{"compound": "V_N near the HfO₂/GaN(0001) interface", "system": "in GaN, 0.9 Å from interface 2 (GaN (000-1), N face, against HfO₂), 3 Ga + 1 Hf neighbours", "method": "HSE06", "remark": "one site in one model; one charge is only metastable; this method missed its lab check; includes rebonding", "position of the vertical -2 → -1 level above the top of the valence band of GaN [eV]": 2.74, "lattice relaxation energy following the vertical -2 → -1 transition [eV]": 1.02, "configuration-coordinate difference ΔQ between the -1 and -2 charge states [amu^½ Å]": 8.1}
{"compound": "a Ga vacancy near the interface of pseudomorphic Al0.25Ga0.75N on GaN(0001)", "system": "1.6 Å into the Al0.25Ga0.75N from interface 1, the Ga face, (0001), of GaN against Al0.25Ga0.75N, at a site bonded to 4 N", "method": "HSE06", "remark": "one site in one model; one charge is only metastable; the defect moves or rebonds away from this site; this method missed its lab check", "position of the vertical +4 → +3 level above the top of the valence band of GaN [eV]": 0.71, "lattice relaxation energy following the vertical +4 → +3 transition [eV]": 0.72, "configuration-coordinate difference ΔQ between the +4 and +3 charge states [amu^½ Å]": 1.9}
{"compound": "N replacing O near the interface of SiO₂ on the polar GaN surfaces", "system": "depth 2.6 Å in a-SiO₂ from interface 2 with the N face (000-1) of GaN, site with 2 Si neighbours", "method": "HSE06", "remark": "one site in one model; this method missed its lab check; includes rebonding", "position of the vertical 0 → -1 level above the top of the valence band of GaN [eV]": 3.84, "lattice relaxation energy following the vertical 0 → -1 transition [eV]": 1.70, "configuration-coordinate difference ΔQ between the 0 and -1 charge states [amu^½ Å]": 10.0}
{"compound": "N-vacancy defect near the interface of pseudomorphically strained Al₀.₅Ga₀.₅N on GaN(0001)", "system": "in GaN, 0.9 Å from interface 2 (GaN (000-1), N face, against Al₀.₅Ga₀.₅N), 1 Al + 3 Ga neighbours", "method": "HSE06", "remark": "one site in one model; this method missed its lab check", "position of the vertical 0 → +1 level above the top of the valence band of GaN [eV]": 2.38, "lattice relaxation energy following the vertical 0 → +1 transition [eV]": 0.82, "configuration-coordinate difference ΔQ between the +1 and 0 charge states [amu^½ Å]": 2.9}